MgZnSe2 (R-3m), (10-10) surface, 5.5 Å film
functional: r²SCAN
conduction band minimum below the vacuum level: 3.92 eV

InNaSe2 (11-20) (R-3m, no. 166), 4.0 Å film
functional: GGA-PBEsol
conduction band minimum below the vacuum level: 3.38 eV